DFT results

Task: estimate the HLE16 result for triclinic C$_2$H$_6$N$_{10}$O$_2$ [P$\bar{1}$] (at p = 3 GPa).
Answer: electron band mass 3.51 m₀

Task: estimate the r2SCAN+D3(BJ) result for monoclinic C$_5$H$_8$F$_4$N$_2$O [C2/c] (+1.5% equibiaxial strain in (001)) (remark: doubtful).
Answer: electron band mass 2.65 m₀